First-principles data

- ScFeBa₂O₆ (P6₃mc): r²SCAN+U E_form -2.73 eV/atom
- AlBS₃(111) slab (Cc): DFT (r2SCAN) (remark: may be polar) surface energy σ 0.38 J m-2
- InTaNF3 (Cmc21): hybrid DFT (HSE06) (remark: without LO-TO splitting) top zone-centre optical mode 667 cm⁻¹
- Mn₂Co₂BaO₈ (C2/m): r²SCAN+U average volume per atom 13.4 Å^3/atom
- BaAl₂O₄ (barium aluminate) (P3̄1m): r²SCANh net spin moment 0.00 Bohr magnetons per atom
- Mo₂Si₃As₃SeS₃ (P6̄): r²SCAN+D4 average volume per atom 21.6 Å^3/atom
- IrNb₆Si(001) slab (P4̄m2): DFT (r2SCAN) surface energy σ 2.43 J m-2
- Y4BiTe3 (Pm-3m): DFT (r2SCAN) average volume per atom 29.8 Å^3/atom
- Al₆ZrHf(113) slab (P4/mmm): DFT (PBEsol) surface energy σ 1.84 J m-2
- NiCo₂ (Pnma): DFT (r2SCAN) net spin moment 1.46 Bohr magnetons per atom
- BaTeO₃ (barium tellurite) (P4₁): DFT (r2SCAN) ρ 5.52 g/cc, formation energy ΔE_cp relative to the most competing phases 42 meV per atom, E_coh per atom 4.62 eV/atom
- ZrHf₂ScN₄(110) slab (P4/mmm): DFT (r2SCAN) surface energy σ 1.61 J m-2